Computed values

| Formula | Space group | Case | Theory | Remark | Result |
|---|---|---|---|---|---|
| RuSi (ruthenium monosilicide) | Pm-3m, No. 221 | fully relaxed (110)[1-10] shear deformation | PBEsol | - | Cauchy shear stress at 1.4% shear strain 2.69 GPa; Cauchy shear stress at 3.5% shear strain 6.74 GPa; Cauchy shear stress at 7% shear strain 13.4 GPa; Cauchy shear stress at 10.5% shear strain 18.2 GPa |
| SiHCl3 adsorbed on the clean MgO(100) surface | - | non-dissociative adsorption, θ = 0.71 nm⁻² | RPBE-D3//r2SCAN+rVV10 | not checked against measurements; a bond of the surface opens | energy of adsorption, negative when adsorption is favorable -1.41 eV |
| monoclinic ZrO2 | P21/c | Os on Zr's site, charge -1, spin 1/2, about C1 symmetry, nucleus: Zr with 7 O at 2.06 to 2.26 Å, 3.19 Å from the atom with the most spin | HSE06 | hardly checked against measurements for such a metal; the isotropic part lacks core polarization | ⁹¹Zr anisotropic hyperfine coupling constant b (A∥ = a + 2b) -0.60 MHz |
| Au on Pd's site in amorphous Pd80Si20 | - | mean over sites | r2SCAN | not checked against measurements; a learned potential made the glass; sites were chosen for an easy hop of the host's atom | dopant–vacancy pair binding energy, adjacent Pd vacancy, positive if attractive 0.03 eV; energy barrier for hopping into an adjacent Pd vacancy 0.25 eV |
| GaAs (gallium arsenide) | - | Au atom occupying a Ga lattice site, charge 0, spin 1, about C3v symmetry, nucleus: As with 4 Ga at 2.45 Å, 6.26 Å from the atom with the most spin, mean of 3 alike | HSE06 | the ground state is unsure; sensitive to the k-mesh | ⁷⁵As NQCC -3.34 MHz; asymmetry parameter of the electric-field-gradient (EFG) tensor 0.68; spin density integrated over the atom's Voronoi cell 0.021 electrons; spin-up minus spin-down s occupation in the atom's PAW sphere 0.001 electrons; p-orbital spin population in the atom's PAW sphere 0.013 electrons |
| bare monoclinic HfO2(001) | - | surface Hf atom (bonded to 4 O, and to 2 Cl of the adsorbate; 0.5 Å below the adsorbate-free surface's top heavy atom) beside intact adsorbed Cl2, coverage 0.95 per nm² | r2SCAN+rVV10 | the surface is metastable, as it has a lower form; partly dissociated, with a bond stretched by over 18%; at best metastable, as a reacted form is lower; a bond of the surface opens | d_min(Hf–O) 1.99 angstrom; Hf-O bond length (max) 2.11 angstrom; shortest Hf–Cl bond length to the adsorbate 2.58 angstrom; longest surface–adsorbate Hf–Cl bond 2.92 angstrom |
| HfZrO4 (HZO) | Pc, No. 7 | W atom occupying a Hf lattice site complexed with a Mg atom occupying a Hf lattice site, polar orthorhombic phase, Hf and Zr in alternate (001) planes, charge -2, spin 1, about C1 symmetry, nucleus: Zr with 7 O at 2.07 to 2.31 Å, 3.4 Å from the atom with the most spin | r2SCAN on HSE06 geometries | hardly checked against measurements for such a metal; the isotropic part is numerically unsure by about 3 MHz; the isotropic part lacks core polarization; in a test radical the isotropic part was over 25% off the all-electron value | a_iso(⁹¹Zr) -4.95 MHz |
| OH-terminated α-cristobalite SiO2(101) with 4.9 single Si-OH groups per nm² | - | band of the skeletal bend at C bonded to Mo and O (mixed with the skeletal bend at Mo bonded to five C and O; torsion of OH bonded to Si; the 4th highest in wavenumber of 4 such; one mode per cell) at the reacting site after the step Mo(CO)6 → Mo(CO)5* + CO, cell area 1.6 nm² | PBEsol | such values missed their lab check in r2SCAN+rVV10; the product may have lower forms; less sure, as it couples to atoms that were held | ν̃_harm 336 cm-1 |
| InN (indium nitride) | - | Si atom occupying an In lattice site, q = +1, n_def = 1 × 10²⁰ cm⁻³, no scattering by free carriers | r2SCAN + T-matrix and Boltzmann transport | this method missed its lab check on dopants that give free carriers; the defect's scattering is probably a little low | mode-averaged phonon-defect scattering rate at ν = 0.5 THz 0.024 ns⁻¹; mode-averaged phonon-defect scattering rate at ν = 1 THz 0.38 ns⁻¹; mode-averaged phonon-defect scattering rate at ν = 1.5 THz 1.9 ns⁻¹; mode-averaged phonon-defect scattering rate at ν = 2 THz 6.3 ns⁻¹; mode-averaged phonon-defect scattering rate at ν = 3 THz 39 ns⁻¹; mode-averaged phonon-defect scattering rate at ν = 4 THz 62 ns⁻¹ |
| AlN | P63mc | Y on Al's site at the perfect basal screw dislocation, Burgers vector 1/3⟨11-20⟩, line along ⟨11-20⟩, core structure: shuffle set, in the middle of a six-membered ring, one defect per 12.4 Å of line | r2SCAN | - | dNN(Y), bulk, q = 0 2.16 angstrom; net charge on the yttrium atom from Löwdin population analysis, for the bulk defect with total charge 0 1.02 e; relaxation volume in the bulk, charge state 0 12.8 Å^3 |
| *COH → *CO + *H on Ni2Al3(10-11) (Al-terminated) | - | - | rev-vdW-DF2 | this method missed its lab check | ETS − EIS, with the adsorbed reactant as initial state 1.27 eV |
| glassy In2O3 | - | O atom (bonded to 4 In; 3.01 Å from the defect) at an O vacancy (charge +2; the missing O was bonded to 4 In; nearest metals In at 2.4 Å, In at 2.4 Å, In at 2.4 Å, In at 2.5 Å and In at 3.1 Å) | r2SCAN | such values missed their lab check; a learned potential made the glass | C_Q(¹⁷O) 0.55 MHz; EFG tensor asymmetry 0.37 |
| a-InGaZnO4 (cooling rate 3 K/ps) | - | O atom (neighbours Ga at 1.79 Å (which has 4 O), In at 2.08 Å (6 O), In at 2.19 Å (6 O)), pristine, quenched model 7, 1 eV broadening, energies calibrated against the measured ZnO peak | LAK with a full core hole on r2SCAN geometries | such values missed their lab check; a learned potential made the glass | E_onset (O K-edge, σ = 0.25 Mb) 531.95 eV; O K-edge absorption centroid position in the 528–548 eV window 538.74 eV; 1st peak energy in O K-XANES (of 3 peaks) 533.2 eV; energy of the 2nd of 3 maxima in the oxygen K-edge X-ray absorption spectrum 535.5 eV; O K-edge absorption peak energy (3rd of 3 peaks) 546.9 eV |
| Ag | Fm-3m | Bi on Ag's site | RPBE on r2SCAN geometries | not checked against measurements | heat of solution of Bi from bulk bismuth 0.48 eV |
| bimolecular gas-phase exchange TaHBr4 + SiH4 → TaH2Br3 + SiH3Br | - | - | CCSD(T)//ωB97X-D3(BJ) | not checked against measurements | heat of reaction ΔH at 298 K 62.2 kJ mol⁻¹ |
| short-circuited Ir(001)/Hf0.5Zr0.5O2(001)/Ir(001) capacitor with the film in the ferroelectric Pca2_1 phase | - | 8-cation-layer film, cation-ordered, fcc Ir electrodes strained to the film's lattice, monodomain, sharp interfaces, polarization referenced to the cubic fluorite phase | RPBE on r2SCAN+rVV10 geometries | not checked against measurements; the electrode is strained by up to 7.4%; an electrode reconstructed | out-of-plane internal field E_int in the film (positive if parallel to the polarization) 4.6 MV/cm |
| Si (silicon) | - | Re at an interstitial site, charge 0, spin 1/2, about D2 symmetry, nucleus: Si with 4 Si at 2.35 to 2.39 Å and 1 Re at 2.72 Å, 2.72 Å from the atom with the most spin, mean of 2 alike, the higher in axial coupling's size of 2 such | HSE06 | rough, as it's sensitive to the k-mesh; the isotropic part lacks core polarization | ²⁹Si HFC Axx (principal value of smallest magnitude) 19.8 MHz; ²⁹Si hyperfine parameter A2 (principal values ordered by magnitude) 22.3 MHz; ²⁹Si HF tensor principal value Aii (largest in magnitude) 23.0 MHz |
| WO3 with an amorphous structure | - | reaction W-O + H2O → W-OH + H-O of one molecule with one W-O bond, for one representative 1.94 Å W–O bond, attacked W coordinated by 6 O, leaving O by 2 W, W–O–W angle 121° | r2SCAN+rVV10 | barely checked against measurements; a learned potential made the glass; its cells are open ones, with large voids; probably about 0.2 eV too low, to judge by coupled cluster on molecules; the search is unsure in glasses with a metal; the highest of 2 saddles; a higher saddle may lie on the way | barrier height ΔE‡ relative to the infinitely separated molecule and glass 0.50 eV |
| gaseous Mo(CO)2(CNMe) | - | name: dicarbonyl(methyl isocyanide)molybdenum | G0W0@ωB97X-D3(BJ)//ωB97X-D3(BJ) | not checked against measurements | binding energy of occupied level 13, counted from the highest, with levels of like energy grouped 29.1 eV; binding energy of occupied level 14, counted from the highest, with levels of like energy grouped 32.5 eV |
| RhSi (rhodium silicide) | Pnma, No. 62 | interstitial C diffusion, at the highest-energy transition state for diffusion along [100], C coordinated by 3 Rh and 2 Si | r2SCAN | - | QTAIM atomic charge q(C) -1.30 e; V_Bader(C) 9.7 Å^3 |
| Co atom dissolved interstitially in amorphous MgSiO3 | - | q = 0, average of the lowest-energy sites of the cells | DD-PBE0 on r2SCAN geometries | not checked against measurements; a learned potential made the glass; the glass settled further in some cells; this method may prefer other sites | solution energy referenced to the isolated Co atom -0.22 eV |
| α-Al2O3 | R-3c | Ir on Al's site, charge -2, spin 1, about C3 symmetry, nucleus: O with 4 Al at 1.84 to 2.00 Å, 4.87 Å from the atom with the most spin, mean of 3 alike | PBEsol on HSE06 geometries | this charge is never the stable one | a_iso(¹⁷O) -2.26 MHz; ¹⁷O anisotropic hfi parameter (A∥ − a)/2 -0.40 MHz; ¹⁷O quadrupole coupling constant 2.89 MHz; spin density integrated over the atom's Voronoi cell 0.005 electrons |
| AlH2Cp adsorbed on Al-terminated D023-ZrAl3(110) | - | - | r2SCAN+rVV10//rev-vdW-DF2 | the same calculation in rev-vdW-DF2 missed its lab check | formation energy (against AlH2Cp(g)) -2.67 eV; formation energy with Al(s), CH4(g) and H2(g) as reference states 4.74 eV |
| CH2CHCHC adsorbed on Si-terminated HfSi(210) (axes b < c < a) | - | - | RPBE//rev-vdW-DF2 | the same calculation in rev-vdW-DF2 missed its lab check | formation energy ΔEf with respect to gaseous CH4 and H2 5.22 eV |